DFT results

formula  space group  method  remark  top optical phonon [cm-1]
Ti4CrGe3  I4/mcm  r2SCAN  without LO-TO splitting  337